First-principles data

LAK ΔSCF on r2SCAN geometries predicts that a Ga atom (neighbours O at 1.81, 1.84, 1.85 and 1.88 Å; nearest metal Ga at 2.99 Å; 2.52 Å from the defect) at interstitial H (charge +1; as a hydroxyl; nearest metals Ga at 2.3 Å, Ga at 2.5 Å, Ga at 2.7 Å, In at 2.9 Å and In at 3.1 Å) in a-In-Ga-O (cation ratio In:Ga = 1:5) (remark: not checked against measurements; a learned potential made the glass; without the cell's charged background, about 0.2 eV higher per unit of positive charge) has a XPS chemical shift ΔEb of the Ga 2p level relative to its mean in the defect-free film of -0.05 eV.

r2SCAN ΔSCF on HSE06 geometries predicts that a Ga atom (bonded to 3 O at 1.86 to 1.89 Å and 1 N at 1.93 Å; bonded to the added N; 0.4 Å into the amorphous InGaZn4O7 from the interface) at an O vacancy with added N (charge +1; 0.2 Å into the amorphous HfO2 from the interface) in a stack of a-HfO₂/a-InGaZn₄O₇ stack (remark: atoms' shifts narrowly missed their lab check; one small model of the interface) has a Ga 2p CLS vs. the same atom with the defect absent of -0.03 eV.

r2SCAN ΔSCF gives a Ga atom (with a share of the trapped electrons; neighbours O at 1.88, 1.88 and 1.93 Å; nearest metal Zn at 2.52 Å; 1.69 Å from the defect) at an O vacancy holding one H (charge -1; as H on metal; the missing O was bonded to 1 Ga and 3 Zn; nearest metals Zn at 1.5 Å, Ga at 1.7 Å, Zn at 2.0 Å, Zn at 2.3 Å and Ga at 3.4 Å) in amorphous In-Ga-Zn oxide (In:Ga:Zn = 1:3:6) (remark: not checked against measurements; a learned potential made the glass; metals trap two of the electrons, and in HSE06 such forms are almost never as stable as charge +1; without the cell's charged background, about 0.2 eV higher per unit of positive charge) a XPS chemical shift ΔEb of the Ga 2p level relative to its mean in the defect-free film of -0.64 eV.

LAK ΔSCF on r2SCAN geometries predicts that a Ga atom (neighbours O at 1.83, 1.83 and 1.84 Å; H at 1.60 Å; nearest metal Ga at 3.10 Å; 1.6 Å from the defect) at an O vacancy holding one H (charge +1; as H on metal; the missing O was bonded to 1 In and 2 Ga; nearest metals Ga at 1.7 Å, In at 2.0 Å, Ga at 2.6 Å, Ga at 3.3 Å and In at 3.4 Å) in amorphous In-Ga oxide (In:Ga = 1:2) (remark: not checked against measurements; a learned potential made the glass; without the cell's charged background, about 0.2 eV higher per unit of positive charge) has a XPS chemical shift ΔEb of the Ga 2p level relative to its mean in the defect-free film of 0.08 eV.

r2SCAN ΔSCF gives a Ga atom (with a share of the trapped electrons; neighbours O at 1.89, 1.91 and 1.97 Å; nearest metal Ga at 2.53 Å; 3.12 Å from the defect) at an O vacancy holding one H (charge -1; as H on metal; the missing O was bonded to 2 Ga and 1 Zn; nearest metals Ga at 1.8 Å, Ga at 1.9 Å, Ga at 3.1 Å, Ga at 3.1 Å and Zn at 3.3 Å) in a-Ga-Zn-O (cation ratio Ga:Zn = 2:1) (remark: not checked against measurements; a learned potential made the glass; metals trap two of the electrons; without the cell's charged background, about 0.2 eV higher per unit of positive charge) a XPS chemical shift ΔEb of the Ga 2p level relative to its mean in the defect-free film of -0.35 eV.

LAK ΔSCF on r2SCAN geometries predicts that a metal with a share of the trapped electrons at an O vacancy holding one H (charge -1; with two electrons trapped on metals) in a-In-Ga-O (cation ratio In:Ga = 3:1) (remark: not checked against measurements; a learned potential made the glass; without the cell's charged background, about 0.2 eV higher per unit of positive charge; most sites may ionize in a larger cell; some sites aren't minima in HSE06; some sites include a lasting rearrangement of the glass; most sites are probably less stable than at charge +1) has a Ga 2p BE shift vs. the defect-free film's Ga mean (average of 8 Ga sites) of -0.51 eV, a lower end of the range of Ga 2p binding-energy shifts ΔEb at 8 Ga sites (zero at the Ga mean of the film without defects) of -0.87 eV, a Ga 2p core-level binding energy shift relative to the Ga average in the defect-free film (maximum over 8 sites where the atom is Ga) of -0.10 eV, an In 3d BE shift vs. the defect-free film's In mean (average of 25 In sites) of -0.47 eV, a lower end of the range of In 3d binding-energy shifts ΔEb at 25 In sites (zero at the In mean of the film without defects) of -0.84 eV and an In 3d core-level binding energy shift relative to the In average in the defect-free film (maximum over 25 sites where the atom is In) of 0.23 eV.

LAK ΔSCF on r2SCAN geometries predicts that a Ga atom (with a share of the trapped electrons; neighbours O at 1.91, 1.93 and 1.97 Å; nearest metal Zn at 2.56 Å; 3.16 Å from the defect) at interstitial H (charge -1; as a hydroxyl; nearest metals Ga at 2.4 Å, Ga at 2.6 Å, Zn at 2.7 Å, Ga at 2.8 Å and In at 3.0 Å) in amorphous In-Ga-Zn oxide (In:Ga:Zn = 1:4:1) (remark: not checked against measurements; a learned potential made the glass; it may ionize in a larger cell; metals trap two of the electrons, and in HSE06 such forms are almost never as stable as charge +1; without the cell's charged background, about 0.2 eV higher per unit of positive charge) has a XPS chemical shift ΔEb of the Ga 2p level relative to its mean in the defect-free film of -1.17 eV.

r2SCAN ΔSCF predicts that a Ga atom (with a share of the trapped electrons; neighbours O at 1.88, 1.91 and 1.94 Å; nearest metal Ga at 2.50 Å; 1.63 Å from the defect) at an O vacancy (charge 0; the missing O was bonded to 3 Ga; nearest metals Ga at 1.5 Å, Ga at 1.6 Å, Ga at 2.1 Å, Ga at 3.2 Å and Ga at 3.4 Å) in amorphous Ga2O3 (remark: not checked against measurements; a learned potential made the glass) has a XPS chemical shift ΔEb of the Ga 2p level relative to its mean in the defect-free film of -0.39 eV.